Simulation summary

* a-InGaZnO$_4$ (cooling rate 270 K/ps), O atom (bonded to 2 In, 1 Ga and 1 Zn; 3.69 Å from the defect) at an O vacancy holding one H (charge +1; as H on metal; the missing O was bonded to 1 Ga and 3 Zn; nearest metals Ga at 1.8 Å, Zn at 2.1 Å, Zn at 2.3 Å, Zn at 2.8 Å and Zn at 2.9 Å): LAK on r2SCAN geometries (remark: such values missed their lab check; a learned potential made the glass) ¹⁷O C_Q 3.07 MHz